At the RPBE//rev-vdW-DF2 level, star-C4 adsorbed on Ru(0001) (star-C4: three bare carbon atoms around a fourth) (remark: the same calculation in rev-vdW-DF2 missed its lab check) shows a formation energy (against CH4(g) and H2(g)) of 7.36 eV.